{"compound": "pristine copper (111) substrate", "system": "surface Cu atom (bonded to 9 Cu, and to Cl of the adsorbate; level with the adsorbate-free surface's top heavy atom; one of 6 alike) beside intact adsorbed MoOCl4, adsorbed at an areal density of 1.14/nm²", "method": "r2SCAN ΔSCF on r2SCAN+rVV10 geometries", "remark": "its lab check passed, but had no case like this; at best metastable, as a reacted form is lower", "BE(Cu 2p3/2) relative to the Fermi edge with single-line experimental calibration [eV]": 932.64, "Cu 2p3/2 BE shift from the substrate signal [eV]": -0.16, "initial-state component of the Cu 2p3/2 binding energy shift with respect to the substrate line [eV]": -0.30, "Cu 2p3/2 core-level shift from the substrate line (final-state part only) [eV]": 0.14}
{"compound": "tetragonal (P42/nmc) Hf0.5Zr0.5O2 with Gd on 3.12% of the cation sites, Sc on 3.12% of the cation sites and compensating vacancies on 1.56% of the O sites", "system": "stress-free, one quasi-random Hf15Zr15GdScO63 cell", "method": "HSE06 on r2SCAN+rVV10 geometries", "remark": "not checked against measurements; 4f levels left out", "HOMO energy relative to the polar Pca2_1 phase, anion-aligned [eV]": -0.11, "ΔEC relative to the polar Pca21 phase (aligned at the anions) [eV]": 0.76}
{"compound": "amorphous SiO₂ surface bearing 4.1 OH groups per nm²", "system": "reaction O-H* + Hf(NMe2)4 → O-Hf(NMe2)3* + HNMe2 (Hf(NMe2)4 = tetrakis(dimethylamido)hafnium) at a full inhibitor layer of (3-aminopropyl)triethoxysilane (bound by APTES + H* → SiC7H18NO2* + C2H6O; 1.4 per nm²), A = 1.45 nm² per cell", "method": "rev-vdW-DF2//r2SCAN+rVV10", "remark": "not checked against measurements; one patch of a glass that a learned potential made; the slab has a lower form", "energy change of reaction from isolated reactants to adsorbed products [eV]": -0.25, "reaction energy from the separated reactants to the separated products [eV]": -0.66}
{"compound": "Si₀.₇₅Ge₀.₂₅(001)-2×1 with co-adsorbed H on surrounding sites", "system": "reaction Cl* + H* → HCl(g) (recombinative desorption) at neighbouring atoms of two dimers in one row (Si-Cl and Si-H), A = 2.41 nm² per surface cell", "method": "transition-state theory on HSE06-D3(BJ)//r2SCAN+rVV10 with a ωB97M-V cluster correction", "remark": "r2SCAN+rVV10 missed its lab check on barriers; a lower path may exist; one random arrangement of the alloy; the saddle may be that of another motion", "common logarithm of the reaction rate constant over the barrier (s⁻¹) at T = 400 °C": -9.7, "common logarithm of the reaction rate constant over the barrier (s⁻¹) at T = 600 °C": -4.1, "common logarithm of the reaction rate constant over the barrier (s⁻¹) at T = 800 °C": -0.6, "common logarithm of the reaction rate constant over the barrier (s⁻¹) at T = 1000 °C": 1.9}
{"compound": "low-density a-InGaZnO₄ (ρ = 4.75 g/cm³)", "system": "O atom (bonded to 1 In and 2 Zn at 1.86 to 2.05 Å), quenched structure 1, no defects", "method": "HSE06 on r2SCAN geometries", "remark": "such values missed their lab check; a learned potential made the glass", "oxygen-17 quadrupolar coupling C_Q [MHz]": 4.43}
{"compound": "one Zr atom on free-standing monolayer 1H-MoS2 with three empty S columns about one ring", "method": "RPBE on r2SCAN+rVV10 geometries", "remark": "the same calculation in r2SCAN+rVV10 missed its lab check", "maximum binding energy over all sites, relative to the free atom (positive = bound) [eV]": 6.84, "penetration transition-state energy vs. free atom [eV]": -4.06, "relative energy of the deepest site (zero: adatom on pristine sheet) [eV]": -4.31, "transition-state energy for passing through the sheet, relative to an adatom on the pristine sheet [eV]": -1.53}
{"compound": "amorphous In-Ga-Zn oxide (In:Ga:Zn = 2:3:1)", "system": "O atom (neighbours Ga at 1.87 Å (which has 3 O), Ga at 1.90 Å (5 O), Ga at 1.96 Å (5 O); 3.82 Å from the defect) at an O vacancy holding one H (charge -1; as H on metal; the missing O was bonded to 1 In and 2 Ga; nearest metals Ga at 2.0 Å, In at 2.1 Å, Ga at 2.2 Å, Ga at 2.6 Å and Ga at 3.4 Å)", "method": "HSE06 on r2SCAN geometries", "remark": "such values missed their lab check; a learned potential made the glass; it may ionize in a larger cell; metals trap two of the electrons, and in HSE06 such forms are almost never as stable as charge +1", "oxygen-17 quadrupolar coupling C_Q [MHz]": 3.25, "quadrupole asymmetry parameter η": 0.71}
{"compound": "gaseous In(OtBu)", "system": "name: (tert-butoxo)indium", "method": "ωB97M-V//ωB97X-D3(BJ)", "remark": "not checked against measurements", "adiabatic ionization energy [eV]": 8.14}
{"compound": "pseudomorphic Cu on V(110)", "method": "r2SCAN+rVV10", "remark": "this method missed its lab check on wetting; the slab's magnetism may be an artefact", "film growth energy per atom for monolayer 2, referenced to the relaxed bulk metal [eV]": -0.01, "film growth energy per atom for monolayer 3, referenced to the relaxed bulk metal [eV]": 0.12, "energy per film atom to move the first monolayer from on top of the substrate to just below its top layer [eV]": 0.73}
{"compound": "gas-phase reaction Al(CH3CH(CH2)CH3)F2 → Al(CH3)F2 + CH3CHCH2", "method": "optB88-vdW//PBE0-D3(BJ)", "remark": "the same calculation in ωB97M-V missed its lab check on main-group barriers", "single-step activation enthalpy at 298 K [kJ mol⁻¹]": 133.8}
{"compound": "beta-Si₃N₄", "space_group": "P6₃/m", "system": "Si-site Cr, neutral defect with 2 unpaired electrons, concentration 1 × 10²⁰ cm⁻³, directionally averaged", "method": "r2SCAN + T-matrix and Boltzmann transport", "remark": "this method missed its lab check; leaves out scattering by the defect's spin or reorientation; this method makes the pure crystal's conductivity far too high", "lattice thermal conductivity at room temperature with defect scattering from the mass difference only [W m⁻¹ K⁻¹]": 159, "phonon thermal conductivity at room temperature with defect-induced force-constant changes but no mass difference [W m⁻¹ K⁻¹]": 131}
{"compound": "monoclinic HfO2", "space_group": "P21/c", "system": "interstitial Au, net spin 0 μB at charge +3 and 1 μB at charge +2", "method": "HSE06", "remark": "one charge is never the lowest (negative U); such values missed their lab check", "PL FWHM (0 K, electron capture, initial charge +3) [eV]": 0.66}
{"compound": "Cu at the coincidence interface of Ru(0001) with Si-terminated 3C-SiC(111)", "system": "one solute atom per 0.76 nm², matched at 4:3 surface cells, rotated by 30°, SiC strained by 1.4% and 1.4%", "method": "RPBE", "remark": "not checked against measurements; an idealized interface, with no sites tried inside the SiC", "segregation energy at the preferred site with respect to the substitutional position in bulk Ru (negative = exothermic) [eV]": -0.68}
{"compound": "Si(111) with one H bonded to every outermost Si atom", "system": "etch step (*Si)SiCl3 + Cl(g) → *Si• + SiCl4(g) (Cl• breaking the last Si-Si back bond; once the site has reacted with 2 HCl), surface area of 1.15 nm² per cell", "method": "HSE06-D3(BJ)//r2SCAN+rVV10", "remark": "not checked against measurements; the path was followed in a higher electronic state", "energy to desorb the gaseous product [eV]": 0.48}
{"compound": "HfZrO₄", "space_group": "Pc", "system": "N at an interstitial site, polar orthorhombic phase, Hf and Zr in alternate (001) planes, charge 0, spin 1/2, about C1 symmetry, nucleus: Zr with 7 O at 2.02 to 2.25 Å and 1 N at 2.89 Å, 2.89 Å from the atom with the most spin", "method": "DD-PBE0 on HSE06 geometries", "⁹¹Zr quadrupole coupling constant CQ [MHz]": -26.0, "Voronoi spin population of the atom [electrons]": 0.009}
{"compound": "KRh2As2", "space_group": "I4/mmm", "system": "r2SCAN structure", "method": "HSE06", "a-axis ρ₀λ figure of merit in the constant-mean-free-path approximation [×10⁻¹⁶ Ω m²]": 18.9, "product of bulk resistivity and electron mean free path for current along c, with constant mean free path [×10⁻¹⁶ Ω m²]": 128, "ratio λ/⟨σ⟩ of mean free path to direction-averaged conductivity (constant λ) [×10⁻¹⁶ Ω m²]": 26.5}
{"compound": "2H-MoS2", "space_group": "P63/mmc", "system": "K on Mo's site", "method": "DD-RSH-CAM", "remark": "a further charge may be stable", "highest stable charge state [e]": 0.00}
{"compound": "dissociation of adsorbed Ru(C₂H₅)F₄ into adsorbed RuF₄ and C₂H₅ on the Al-terminated RuAl(100) surface", "method": "harmonic transition-state theory on optB88-vdW//rev-vdW-DF2", "remark": "the same calculation in rev-vdW-DF2 missed its lab check on barriers; only an estimate, as no saddle converged", "log10(k1/s⁻¹), forward step, T = 200 °C": -4.0, "log10(k1/s⁻¹), forward step, T = 300 °C": -0.8, "log10(k1/s⁻¹), forward step, T = 400 °C": 1.4, "log₁₀(k_−1/s⁻¹), reverse step, per site with θ = 1 for each reacting adsorbate, T = 300 °C": -3.4}
{"compound": "N on O's site in amorphous In-Ga-Zn oxide (In:Ga:Zn = 1:2:1)", "system": "at an O site originally bonded to Ga at 1.85 Å, Ga at 1.86 Å, In at 2.22 Å, Fermi level at the conduction band minimum, against ½N2 and ½O2", "method": "HISS", "remark": "a learned potential made the glass; not checked against measurements, and a related check on crystals missed; a single hole may be bound too weakly; one site in one model", "energy required to form the defect in charge state 0 [eV]": 4.71}
{"compound": "BN", "space_group": "F-43m", "system": "N on B's site, in its lowest form at each charge", "method": "HSE06", "remark": "not checked against measurements", "lowest principal value of the force dipole tensor at defect charge q = 0 (positive when it dilates the crystal) [eV]": -5.6, "median of the three elastic dipole tensor eigenvalues for the defect with charge 0 (positive when the crystal tends to expand) [eV]": -5.6, "highest principal component of the elastic dipole tensor, P_max (charge state 0, positive for expansion of the host) [eV]": 24.4}
{"compound": "MoO2Cl2 adsorbed on Si0.5Ge0.5(100), with OH on each dimer's Si and H on its Ge, on alternate sides of the row", "system": "coverage 0.82 per nm², reacted: split into MoOCl2 (on Ge and H) and O (on Ge and Si), 1 Mo-O bond opened", "method": "rev-vdW-DF2//r2SCAN+rVV10", "remark": "not checked against measurements; one random arrangement of the alloy; other products may be lower", "reactive adsorption energy from the gas (negative if exothermic) [eV]": -0.88}
{"compound": "gas-phase ion-pair formation e⁻ + Si(iBu)F2 → SiF2⁻ + iBu⁺ (rearranged) + e⁻", "method": "PBE0-D3(BJ)//ωB97X-D3(BJ)", "remark": "not checked against measurements", "thermodynamic threshold energy at 0 K [eV]": 7.78}
{"compound": "amorphous In-Ga-Zn oxide (In:Ga:Zn = 2:1:1)", "system": "O atom (bonded to 2 In, 1 Ga and 1 Zn; 3.81 Å from the defect) at interstitial H (charge -1; as H on metal; nearest metals In at 1.8 Å, Ga at 2.6 Å, Zn at 2.7 Å, Zn at 2.7 Å and In at 2.7 Å)", "method": "HSE06 on r2SCAN geometries", "remark": "such values missed their lab check; a learned potential made the glass; usually not the lowest form at this charge; includes a lasting rearrangement of the glass", "oxygen-17 quadrupolar coupling C_Q [MHz]": 3.19}
{"compound": "bixbyite In2O3", "space_group": "Ia-3", "system": "C on O's site next to F on O's site, in its lowest form at each charge", "method": "HSE06", "remark": "the pair may not be bound; not checked against measurements", "lowest diagonal component of the elastic dipole tensor in its principal axes, for charge state +3 and a Fermi level at the valence band edge (positive if it swells the crystal) [eV]": 10.2, "middle eigenvalue of the elastic dipole tensor, charge state +3, EF at the valence band maximum (positive for lattice expansion) [eV]": 19.3, "P1 in the +3 charge state for EF = Ev (elastic dipole principal values ordered P1 ≥ P2 ≥ P3, positive for dilatation of the crystal) [eV]": 22.6}